{"compound": "InPd", "space_group": "P63/mmc", "system": "keeping the InCu lattice", "method": "HSE06", "N(E) within ~0.2 eV of E_F [states/eV per atom]": 0.279, "average electron speed at the Fermi level [10⁵ m/s]": 10.92}
{"compound": "TaPd2", "space_group": "Immm", "system": "+3.6% biaxial strain parallel to (001), zero out-of-plane strain", "method": "optPBE-vdW", "remark": "doubtful: the average over energy may be far from the value at the Fermi level itself, and can even change the other way", "N(E) within ~0.2 eV of E_F [states/eV per atom]": 0.663}
{"compound": "WC-type HfS", "system": "+2.4% biaxial strain parallel to (11-20), zero out-of-plane strain", "method": "LDA", "N(E) within ~0.2 eV of E_F [states/eV per atom]": 0.066}
{"compound": "Ti6InSn2", "space_group": "P-62m", "method": "r2SCAN", "N(E) within ~0.2 eV of E_F [states/eV per atom]": 0.758}
{"compound": "Ag2CuAl3", "space_group": "Pm", "method": "r2SCAN", "N(E) within ~0.2 eV of E_F [states/eV per atom]": 0.295, "unscreened plasma energy averaged over polarisation directions [eV]": 6.241, "⟨ρλ⟩ (orientational average) [10⁻¹⁶ Ω m²]": 12.38}
{"compound": "Mo3Rh2Ni", "space_group": "P-6m2", "method": "r2SCAN", "N(E) within ~0.2 eV of E_F [states/eV per atom]": 0.906}
{"compound": "TaWIr6", "space_group": "P-6m2", "method": "HISS+SOC", "N(E) within ~0.2 eV of E_F [states/eV per atom]": 0.304}
{"compound": "VWPd2", "space_group": "Cmmm", "method": "HISS+SOC", "N(E) within ~0.2 eV of E_F [states/eV per atom]": 0.384, "average electron speed at the Fermi level [10⁵ m/s]": 5.208}